## wurtzite GaN [P6₃mc], N_Ga, q = -2, S = 1, approximate C1 symmetry
DD-PBE0 on HSE06 geometries results
remark: the state is in doubt; the ground state is unsure
sum of Ga atomic spin populations: 0.18 electrons
sum of N atomic spin populations: 1.82 electrons

## rocksalt MgO, (Va_O + Ga_Mg) complex, charge state 0, S = 1/2, approximately C_4v symmetry
PBEsol on HSE06 geometries results
sum of Ga atomic spin populations: 0.23 electrons
sum of Mg atomic spin populations: 0.41 electrons
sum of O atomic spin populations: 0.36 electrons